Calculated properties

formula  symmetry  system  method  remark  result
AlN  P6₃mc, No. 186  Mg replacing Al at an edge-type threading dislocation with an a-type Burgers vector, Burgers vector 1/3⟨11-20⟩, line along [0001], glide plane (1-100), core structure: 4 ring, one defect per 10.0 Å of line  r2SCAN  -  nearest-neighbour distance of Mg in the bulk, charge state -1 2.02 Å; Löwdin atomic charge on Mg in the bulk (q = -1) 1.65 e
Mo  Im3̄m, No. 229  substitutional Mg (Mo site) at the mixed-character 1/2⟨111⟩ dislocation with 71° between line and Burgers vector, b = 1/2⟨111⟩, line direction ⟨111⟩, slip plane (110), defect spacing of 8.1 Å along the line  PBEsol  -  Mg nearest-neighbour distance in bulk 2.76 Å; Löwdin partial charge of Mg in bulk material 1.17 e
extra Mg atom in densified amorphous SiO₂  -  q = +2, average of the lowest-energy sites of the cells  r2SCAN  this method missed its lab check; the glass is a bond-switching model  separation of the magnesium atom from its closest neighbor 2.01 Å
an extra Mg atom in organosilicate glass (SiCOH) with CH2 as a quarter of its bridges  -  charge +2, mean over cells' lowest sites  r2SCAN  this method missed its lab check; the glass is a bond-switching model  separation of the magnesium atom from its closest neighbor 2.00 Å
Co  P63/mmc  Mg on Co's site at the prismatic ⟨a⟩ edge dislocation, Burgers vector 1/3⟨11-20⟩, line along [0001], glide plane (1-100), one defect per 8.2 Å of line  RPBE  -  Mg nearest-neighbour distance in bulk 2.58 Å; Löwdin partial charge of Mg in bulk material 1.02 e; Hirshfeld moment on the Mg atom in the bulk crystal 0.08 Bohr magnetons
isolated Mg atom dissolved in bond-switching-generated amorphous SiO₂ of standard density  -  q = +1, average of the lowest-energy sites of the cells  r2SCAN  this method missed its lab check; the glass is a bond-switching model  separation of the magnesium atom from its closest neighbor 2.06 Å
Si  Fd3̄m, No. 227  substitutional Mg on the Si site at the 30° Shockley partial dislocation, Burgers vector 1/6⟨112⟩, line along ⟨110⟩, glide plane (111), core structure: glide set, with its core atoms paired along the line, one defect per 15.4 Å of line  r2SCAN  -  distance between Mg and its closest neighboring atom at the core, charge 0 2.51 Å; q_Löwdin(Mg) at the dislocation core, defect charge q = 0 1.37 e; distance of the lowest-energy site from the dislocation core centre, charge state 0 1.9 Å; percentage excess in Voronoi volume, in the pristine core, at its preferred site in charge state 0 8.2 %
GaAs  F4̄3m, No. 216  Mg_Ga at the Ga core of the perfect 60° dislocation, Burgers vector 1/2⟨110⟩, line along ⟨110⟩, glide plane (111), core structure: glide set, with a 5/7 ring and a single period, one defect per 16.0 Å of line  r2SCAN  -  distance between Mg and its closest neighboring atom at the core, charge -1 2.57 Å; q_Löwdin(Mg) at the dislocation core, defect charge q = -1 1.42 e; distance of the lowest-energy site from the dislocation core centre, charge state -1 3.5 Å; percentage excess in Voronoi volume, in the pristine core, at its preferred site in charge state -1 10.3 %